According to PBEsol ΔSCF on HSE06 geometries, a Si atom (bonded to 3 O at 1.60 to 1.66 Å and 1 C at 1.91 Å; 4.6 Å from the defect's centre; 0.8 Å into the amorphous SiO2 from the interface) at interstitial H (charge +1; at the interface) in a stack of nitrided SiO₂ film on a 4H-SiC(11-20) substrate (remark: atoms' shifts narrowly missed their lab check; one small model of the interface; the frozen core made Si's shifts 12% too large in test molecules; includes this model's interface dipole) has a Si 2p core-level shift (CLS) referenced to the average binding energy inside the 4H-SiC with the defect absent of 2.24 eV, an initial-state Si 2p CLS vs. the mean line of the defect-free 4H-SiC interior of 1.39 eV and a Si 2p final-state shift with respect to the mean line in the interior of pristine 4H-SiC of 0.85 eV.